Calculated properties

r2SCAN+U predicts that Li13Mn17O40 (P-1) has a shear modulus μ of 63 GPa and a tensile modulus of 161 GPa.
r2SCAN predicts that the barium hafnium niobium oxide Ba2HfNb4O9 (#123) has a shear modulus μ of 116 GPa and a tensile modulus of 290 GPa.
r2SCAN+rVV10 gives Sc3ZrO5N (#24) a shear modulus μ of 88 GPa and a tensile modulus of 229 GPa.
r2SCAN predicts that the sodium manganese sulfide Na2Mn2S3 (#15) has a shear modulus μ of 19 GPa and a tensile modulus of 49 GPa.
r2SCAN+U predicts that the sodium copper oxide Na11Cu7O12 (#8) has a shear modulus μ of 27 GPa and a tensile modulus of 71 GPa.
r2SCAN predicts that the nickel iron nitride NiFeN (#123) has a shear modulus μ of 93 GPa and a tensile modulus of 241 GPa.
r2SCAN gives the V-Tc-Mn-Ru compound V3Tc3MnRu (#166) a shear modulus μ of 132 GPa and a tensile modulus of 338 GPa.
r2SCAN predicts that the nickel palladium thallium hydride NiPd11Tl4H3 (#99) has a shear modulus μ of 46 GPa and a tensile modulus of 125 GPa.